Simulation summary

compound; space group; system; theory; calculated bandgap [eV]
NbPd; P4/nmm; -; SCAN; 0.00
InB3P3As; Cm; +1% biaxial strain in the (001) plane, other dimensions held; HSE06; 0.64